Q: What does r2SCAN+rVV10 give for an isolated slab with 8 metal-atom layers built from bulk ferroelectric Pca21 ZrO2 in the (101) orientation (polar axis c, with 1 H2O taken up on each face and 1 × (H⁺ taken off on the positive face and H⁺ added on the negative face) per 37 Å² cell) (remark: not checked against measurements)?
A: The polar displacement in the film's middle as a share of the bulk's (along the bulk's direction) is 111 %, the polar displacement of the cations relative to the anions in the film's middle (in-plane magnitude) is 0.221 Å and the polar displacement of the cations relative to the anions in the film's middle (toward the positive face) is 0.234 Å.

Task: estimate the r2SCAN+rVV10 result for an isolated slab with 8 metal-atom layers built from bulk ferroelectric Pca21 Hf0.5Zr0.5O2 in the (110) orientation (polar axis c, Hf and Zr in alternate planes, with 1 H2O taken up on each face per 37 Å² cell) (remark: not checked against measurements).
Answer: polar displacement in the film's middle as a share of the bulk's (along the bulk's direction) 91 %, polar displacement of the cations relative to the anions in the film's middle (in-plane magnitude) 0.263 Å and polar displacement of the cations relative to the anions in the film's middle (out-of-plane magnitude) 0.000 Å

Q: What does r2SCAN+rVV10 give for an isolated slab with 8 metal-atom layers built from bulk ferroelectric Pca21 HfO2 in the (011) orientation (polar axis c, with 1 × (O replaced by NH) on each face per 37 Å² cell) (remark: not checked against measurements; it may have no barrier to the lower form; only metastable)?
A: The polar displacement in the film's middle as a share of the bulk's (along the bulk's direction) is 50 %, the polar displacement of the cations relative to the anions in the film's middle (in-plane magnitude) is 0.147 Å and the polar displacement of the cations relative to the anions in the film's middle (toward the positive face) is 0.061 Å.